Computed values

| crystal | symmetry | system | theory | remark | result |
|---|---|---|---|---|---|
| SrCuAsF | P4/nmm | - | HSEsol | without LO-TO splitting | highest-frequency Γ mode without LO–TO splitting 293 cm^-1 |
| GaInLi₂Se₄ | I4̄ | - | MACE-MPA-0 (machine-learned potential) | - | formation energy from the elements -0.91 eV/atom |
| PbCdMgSiPAs₃ | P1 | - | SevenNet-0 (machine-learned potential) | - | formation energy from the elements -0.13 eV/atom |
| LaCsS₂ | R3m | - | r2SCANh | - | calculated lowest direct band-gap energy E_dir 3.781 eV |
| WOBr3 | C2/m | - | rVV10 | - | minimum optical phonon frequency ω_min at the Γ point (imaginary modes negative) 33.55 cm^-1 |
| Cd₄SSe₃ | Pmn2₁ | at 4.5 GPa | HSE | - | lattice parameter along the a axis 8.394 Å; cell parameter along the b axis 7.269 Å; c-axis lattice parameter 6.846 Å; D_calc 5.713 g cm⁻³; mean nearest-neighbour distance 2.530 Å; smallest first-neighbour distance of cadmium 2.492 Å |
| Ta2NiIrPt2Zn2 | C222 | +0.8% biaxial strain in the (001) plane | GGA-PBEsol | without LO-TO splitting | highest-frequency Γ mode without LO–TO splitting 224 cm^-1 |
| AgBC₄P₄ | P4̄3m | - | AM05 | - | calculated VBM–CBM gap 3.00 eV |
| AlSc₃N₄ | R3̄m | ε_biax = +2% in the (0001) plane | PBEsol on HSE06 bands+SOC | - | electron mobility (directional average, 300 K) 595.6 cm²/(V s); mean mobility of electrons parallel to the strained plane at T = 300 K 609.6 cm²/(V s); electron mobility μe normal to the strain plane at 300 K 567.8 cm²/(V s); orientation-averaged mobility of holes at 300 K 398.6 cm²/(V s); μp (∥ strained plane, avg., 300 K) 294.0 cm²/(V s); hole mobility μ⊥ at 300 K (perpendicular to the strain plane) 607.9 cm²/(V s) |
| Sr2GeO4 | I4/mmm | +0.5% biaxial strain in the (001) plane | GGA-PBEsol | without LO-TO splitting | highest-frequency Γ mode without LO–TO splitting 586 cm^-1 |
| zincblende SiGe | F4̄3m | ε_biax = +1% in the (110) plane | DFT-LDA | - | V/N 21.4 Å³/atom |
| CdNaCsS₂ | I4̄m2 | - | LDA+U | - | C13 16.94 GPa; C33 39.31 GPa; C44 11.55 GPa; Poisson's ratio νH in the Hill approximation 0.271; polycrystalline longitudinal elastic wave velocity vl 3.387 km/s; transverse sound velocity vt of the polycrystalline aggregate 1.897 km/s |
| VScN₂ | R3̄m | constrained to the ScTiN₂ lattice | HSE | - | calculated VBM–CBM gap 0.00 eV |
| fluorite-type Al₂Pt | Fm3̄m | - | r2SCAN+rVV10 | - | DOS within ~0.4 eV of EF 0.383 states/eV per atom |
| Au₅Sr | F4̄3m | - | vdW-DF3-opt1 | doubtful | DOS within ~0.2 eV of EF 0.348 states/eV per atom |
| Pt₃Co | Pm3̄m | - | PET-OMat-S (machine-learned potential) | without LO-TO splitting | highest-frequency Γ mode without LO–TO splitting 188 cm^-1 |